According to r2SCAN+rVV10, lithium in an interstitial position (Liᵢ) in MgHfSe₃ in Fddd (remark: in a cell of 20 atoms, may include the filling of a band) has a binding energy of one added Li atom of 1.19 eV and a voltage for one added Li atom of 1.19 V.
At the DFT-r2SCAN level, the lithium self-interstitial (Liᵢ) in Li₂GeO₃ (lithium metagermanate) in C2/c shows a binding energy of one added Li atom of -2.00 eV, a voltage for one added Li atom of -2.00 V, a volume that one added Li atom takes up of 19.3 Å³ and a change of the cell's net moment with one Li atom added of 1 μB.